When TiO₂ (brookite, 3 Ce in place of Ti per 8 f.u. cell) (one special quasirandom structure, stress-free) is calculated with HSE06 on r2SCAN+rVV10 geometries (remark: the same calculation in r2SCAN+rVV10 missed its lab check; the brookite cell is partly reconstructed; these methods wrongly put other TiO2 phases below rutile; the brookite cell's phonons weren't tested), the ΔE_tot w.r.t. the rutile-type phase is -155.1 meV per formula unit.

We ran HSE06 on r2SCAN+rVV10 geometries on the 8-formula-unit brookite TiO₂ cell containing 2 La in place of Ti and 1 vacant O site (minimum-energy configuration among those examined, at zero applied stress) (remark: the same calculation in r2SCAN+rVV10 missed its lab check; the rutile cell is probably only metastable; the rutile cell is partly reconstructed; the brookite cell is probably only metastable; the brookite cell is partly reconstructed; these methods wrongly put other TiO2 phases below rutile; the brookite cell's phonons weren't tested) and found that its ΔE_tot w.r.t. the rutile-type phase is -104.5 meV per formula unit.

When Zr-substituted anatase TiO₂ (4 Zr on Ti sites per 8 formula units) (one special quasirandom structure, stress-free) is calculated with LDA (remark: the same calculation in r2SCAN+rVV10 missed its lab check; these methods wrongly put other TiO2 phases below rutile), the ΔE_tot w.r.t. the rutile-type phase is -50.9 meV per formula unit.

We ran LDA on anatase TiO2 with 1 Bi for Ti and 1 interstitial H in 8 formula units (lowest arrangement found, stress-free) (remark: the same calculation in r2SCAN+rVV10 missed its lab check; these methods wrongly put other TiO2 phases below rutile) and found that its ΔE_tot w.r.t. the rutile-type phase is -35.1 meV per formula unit.

We ran LDA on (In, Ta) co-doped TiO₂ in the α-PbO₂ structure (4 In and 4 Ta on Ti sites per 8 f.u.) (minimum-energy configuration among those examined, at zero applied stress) (remark: the same calculation in r2SCAN+rVV10 missed its lab check; these methods wrongly put other TiO2 phases below rutile; the α-PbO2-type cell's phonons weren't tested) and found that its ΔE_tot w.r.t. the rutile-type phase is -138.9 meV per formula unit.

When anatase TiO2 with 1 La for Ti and 1 P for Ti in 8 formula units (lowest arrangement found, stress-free) is calculated with LDA (remark: the same calculation in r2SCAN+rVV10 missed its lab check; the rutile cell is partly reconstructed; the anatase cell is probably only metastable; the anatase cell is partly reconstructed; these methods wrongly put other TiO2 phases below rutile), the ΔE_tot w.r.t. the rutile-type phase is -27.9 meV per formula unit.

We ran PBEsol on Sn-substituted anatase TiO₂ (5 Sn on Ti sites per 8 formula units) (one special quasirandom structure, stress-free) (remark: the same calculation in r2SCAN+rVV10 missed its lab check; these methods wrongly put other TiO2 phases below rutile) and found that its ΔE_tot w.r.t. the rutile-type phase is 86.7 meV per formula unit.

When an α-PbO₂-type TiO₂ supercell (8 formula units) containing 1 Bi_Ti and 1 F_O substitutional defects (minimum-energy configuration among those examined, at zero applied stress) is calculated with r2SCAN+rVV10 (remark: this method missed its lab check; the α-PbO2-type cell is partly reconstructed; these methods wrongly put other TiO2 phases below rutile; the α-PbO2-type cell's phonons weren't tested), the ΔE_tot w.r.t. the rutile-type phase is -38.1 meV per formula unit.